| Crystal | Symmetry | Case | measured | Theory | Remark | Work function φ [eV] |
|---|---|---|---|---|---|---|
| IrCoGa2 (110) surface | P4/mmm | thickness t = 6.3 Å | - | DFT (PBEsol) | - | 5.01 |
| FeZn2 (001) surface | I4_1/amd | thickness t = 10.9 Å | - | DFT (PBEsol) | - | 4.57 |
| ScHf2Zr4 | R-3m | (10-11) surface, 8.2 Å film | - | hybrid DFT (HSE06) | - | 3.66 |
| CsCO3 | R-3c | (11-20) surface, 11.9 Å film | - | r²SCAN+D3(BJ) | - | 6.00 |
| super-Cmcm InSb (110) surface | - | thickness t = 13.0 Å | InSb (F-43m): work function = 4.75 eV (single crystal, (110) face, n-type) | DFT (LDA) | - | 4.64 |
| NiAgCu4Al2 (11-20) surface | R3m | thickness t = 10.3 Å | - | DFT (PBEsol) | - | 4.81 |
| Pd2TeSe6 (0001) surface | P-31m | thickness t = 9.7 Å | - | DFT (r2SCAN) | - | 5.13 |
| TaCo4Ga3 (100) surface | I4/mmm | thickness t = 8.2 Å | - | HISS | doubtful | 4.48 |
| ordered Hf0.5Ti0.5Ni (010) surface | P2_1/m | thickness t = 7.9 Å | - | MS1 | - | 4.07 |
| Sc3Cu3SiGe2 | P-62m | (10-10) surface, 11.1 Å film | - | hybrid DFT (HSE06) | - | 3.07 |
| Pb2SnS3 (001) surface | Immm | thickness t = 6.2 Å | - | hybrid DFT (HSE06) | - | 3.70 |
| NbNi2Si2 (100) surface | I4/mmm | thickness t = 7.2 Å | - | HISS | - | 4.98 |
| Ag8Cu (0001) surface | P-31m | thickness t = 6.9 Å | - | DFT (PBEsol) | doubtful | 4.61 |
| SrMgGaGe2 (100) surface | I-4m2 | thickness t = 8.6 Å | - | HSE12s | - | 3.55 |
| Co2Hf3Ge4 (010) surface | C2/m | thickness t = 4.0 Å | - | DFT (r2SCAN) | - | 4.55 |
| HfTa4Nb5 | P4/mmm | (101) surface, 12.9 Å film | - | rev-vdW-DF2 | - | 3.97 |
| YAu2Ga2 | P4/nmm | (100) surface, 4.3 Å film | - | r²SCAN+SOC | doubtful: the cells may differ in a second way, such as a distortion that only some of them made, so their differences needn't come from the stated change | 4.16 |
| Ti4NO (100) surface | I4_1md | thickness t = 10.4 Å | - | DFT (PBEsol) | - | 3.62 |
| Sc2PTe2 | R-3m | sheet, 1 layer | - | r²SCAN+SOC | - | 5.63 |
| ordered Ga0.75Al0.25As0.5Sb0.5 (010) surface | Cm | thickness t = 6.3 Å | - | DFT (PBEsol) | doubtful | 4.86 |
| Mg3WN3 | Cmcm | (001) surface, 6.6 Å film | - | hybrid DFT (HSE06) | - | 3.18 |
| Rh8Al (110) surface | I4/mmm | thickness t = 17.0 Å | - | DFT (PBEsol) | - | 5.10 |
| ScZrP2 (11-20) surface | R-3m | thickness t = 5.5 Å | - | DFT (r2SCAN) | - | 4.01 |
| Ta3V2C5 | C2/m | (100) surface, 4.4 Å film | - | DFT (PBEsol) | - | 4.33 |